Formula  Symmetry  System  Theory  Result
RhPdZnIn  F-43m  (110) surface  r²SCAN+rVV10  work function 4.8 eV
Cu3O2  R-3m, #166  -  r2SCAN  volume 13 Å³/atom
ScTi2Tc2  R-3m, #166  -  r2SCAN  net moment 0.0 μB/atom
LaYAl2O6  Pmn21  -  HSE06  calculated least direct gap 6.25 eV; calculated band gap with spin-orbit coupling 6.23 eV
LiMgZrTaN4  C2, #5  -  r2SCAN  shear modulus 112 GPa; Young's modulus 275 GPa
Pd2PtSb3  P6_322, #182  -  r2SCAN  calculated band gap 0.0 eV
RbVMoO6  Pnma, #62  -  r2SCAN  bulk modulus 40 GPa
NaCo8Al6Bi2  P4/mmm, #123  -  r2SCAN  largest atomic moment 0.84 μB; magnetisation 0.00 T; size of the spin polarisation at Fermi level 0.00 %; lead of parallel spins over the best other order -16.7 meV per magnetic atom
TlCaN  P4/nmm, #129  -  r2SCAN  shear modulus 40 GPa; Young's modulus 99 GPa
Sr3LuScO6  Cmcm  (100) surface  r2SCAN  surface energy 0.9 J/m2
Co3BeSi2(010) surface  Cmmm, #65  -  r2SCAN  surface energy 1.8 J/m2
VW(010) surface  Cmmm, #65  -  r2SCAN  work function 4.9 eV
MgSi7P2  I-4m2, #119  -  r2SCAN  net moment 0.0 μB/atom
RbBa3Sr4Ir4Ta4O24  P-43m, #215  -  r2SCAN  bulk modulus 195 GPa
Na3Bi3Se4S2  P-3m1  -  HSE06  calculated least direct gap 1.64 eV
Al2SnO4(100) surface  Ama2, #40  -  r2SCAN  ionization energy 6.7 eV